UMo6S8 (R-3): calculated and measured properties

Lattice constant a: calculated: GGA-PBEsol 8.873 Å | lab: 9.05 Å (rhombohedral, hexagonal axes)
Lattice constant c: calculated: GGA-PBEsol 11.32 Å | lab: 11.32 Å (rhombohedral, hexagonal axes)